We ran HSE06 on orthorhombic Al2 Mg1 N4 Si1 [Pmn21, orthorhombic] and found that its calculated VBM–CBM gap is 5.69 eV.

We ran r2SCAN with the coupling to phonons on tetragonal Ru2 Si2 Y1 [I4/mmm, tetragonal] and found that its r2SCAN Sommerfeld coefficient is 6.22 mJ/(mol K²).

We ran an optimally tuned hybrid (PBE-based) on monoclinic Ge1 O5 Sc2 [C2/c, monoclinic] and found that its SR exact-exchange weight from optimal tuning is 29.9 % and its spread of the Wannier function used for tuning is 0.95 Å².

When hexagonal Ge1 Hf1 Mn1 [P-62m, hexagonal] is calculated with r2SCAN, the density is 10.24 g/cm³, the E_compound − E_competing phases is -130 meV/atom, the E_coh per atom is 5.15 eV per atom and the DOS at E_F is 0.39 per eV per atom.